Computed values

Q: What does PBE+D3(BJ) give for B4N3P in P-6m2 (remark: doubtful: the gap is so narrow that the bands may be inverted)?
A: The hole mass (harmonic mean over directions) is 0.062 m_e.

Task: estimate the PBE+D3 result for AsIn (+2% strain along the [001] axis, no transverse cell relaxation).
Answer: energy relative to the unstrained cell 1.228 meV/atom and uniaxial stress, positive in tension 1.464 GPa

Q: What does r2SCAN give for BiFe2O10Sr5 in I4/mmm?
A: The net magnetic moment is 0.50 μB/atom.

Task: estimate the PET-MAD-S 1.6 (machine-learned potential) result for In4Ga4P5As3 in P1.
Answer: lowest optical phonon at the zone centre (negative if imaginary) 54.65 cm⁻¹

Q: What does PET-OMat-S (machine-learned potential) give for WMoO6 in P4/n?
A: The volume is 14.1 Å³/atom.

Task: estimate the PBEsol result for F12GaRb4V in P-3m1 (+3% strain along the [0001] axis, no transverse cell relaxation).
Answer: energy relative to the unstrained cell 0.589 meV/atom and uniaxial stress, positive in tension 0.344 GPa

Q: What does LAK give for Fe2NiPt in Cmmm?
A: The density of states within about 0.2 eV of the Fermi level is 0.587 states/eV per atom, the mean Fermi velocity is 4.863 10⁵ m/s, the spin polarisation near the Fermi level is -58.64 % and the largest spin moment on one atom is 3.169 μB.

Q: What does PBEsol give for MoNSc3 in Pm-3m?
A: The density of states within about 0.2 eV of the Fermi level is 1.030 states/eV per atom, the shear modulus (Hill average) is 59.32 GPa, the Young's modulus (Hill average) is 154.2 GPa, the elastic constant C11 is 210.7 GPa, the elastic constant C12 is 87.43 GPa and the elastic constant C44 is 57.82 GPa.

Task: estimate the SevenNet-0 (machine-learned potential) result for Si4TiW in Amm2 ((001) biaxial strain, ε∥ = +1.6%, ε⊥ = 0).
Answer: energy relative to the unstrained cell 7.878 meV/atom and mean in-plane stress, positive in tension 5.339 GPa

Task: estimate the PBE result for Ba2O6SnZr in P4/mmm (in the unit cell of Pb2ZrSnO6).
Answer: elastic constant C33 313.2 GPa and elastic constant C44 93.22 GPa

Q: What does MACE-MPA-0 (machine-learned potential) give for O8Si3Zr in Cmmm?
A: The shear modulus (Hill average) is 155.7 GPa, the Young's modulus (Hill average) is 385.4 GPa, the Poisson's ratio (Hill average) is 0.238, the longitudinal speed of sound in a polycrystal is 9.973 km/s, the transverse speed of sound in a polycrystal is 5.850 km/s and the elastic Debye temperature is 920.4 K.

Q: What does PBE give for InNaO2 in C2/m (in the unit cell of NaFeO2)?
A: The mean distance to the nearest neighbour is 2.176 Å and the mean distance from the In site to its 6 nearest neighbours is 2.154 Å.

Q: What does rev-vdW-DF2 give for AuBiF4 in Cmmm?
A: The formation energy is -1.58 eV/atom.

Q: What does PW91 give for L12 Pt3Sn in Pm-3m?
A: The lowest optical phonon at the zone centre (negative if imaginary) is 80.17 cm⁻¹.

Q: What does PET-MAD-S 1.6 (machine-learned potential) give for MoN3W2 in P-62c?
A: The elastic constant C44 is 93.95 GPa, the Poisson's ratio (Hill average) is 0.326, the longitudinal speed of sound in a polycrystal is 5.988 km/s, the transverse speed of sound in a polycrystal is 3.045 km/s and the elastic Debye temperature is 470.1 K.

Q: What does MACE-MPA-0 (machine-learned potential) give for Ga6NP3Sb2 in P3m1?
A: The shear modulus (Hill average) is 19.70 GPa, the Young's modulus (Hill average) is 53.50 GPa, the elastic constant C11 is 79.34 GPa, the elastic constant C12 is 56.49 GPa, the elastic constant C13 is 42.72 GPa and the elastic constant C33 is 128.7 GPa.